Computed values

| formula | space group | case | method | remark | result |
|---|---|---|---|---|---|
| α-quartz SiO2 | P3221 | Ga on Si's site next to Zr on Si's site, net spin 2 μB at charge +1 and 1 μB at charge 0, in a metastable form at charge 0 | DD-r2SCAN | it has rearranged away from the named sites; the same atoms are lower as another defect; such values missed their lab check | relaxation energy (charge +1, from the geometry of charge 0) 1.96 eV; relaxation energy (charge 0, from the geometry of charge +1) 2.74 eV |
| C | Fd-3m | Li on C's site, net spin 1 μB at charge -2 and 0 μB at charge -3 | r2SCAN | an unsure charge correction; such values missed their lab check | relaxation energy (charge -2, from the geometry of charge -3) 0.13 eV; Huang Rhys factor (charge -2, from the geometry of charge -3) 2.1; effective phonon energy (charge -2, along the -2/-3 configuration coordinate) 65 meV; relaxation energy (charge -3, from the geometry of charge -2) 0.25 eV; Huang Rhys factor (charge -3, from the geometry of charge -2) 3.0; effective phonon energy (charge -3, along the -2/-3 configuration coordinate) 84 meV |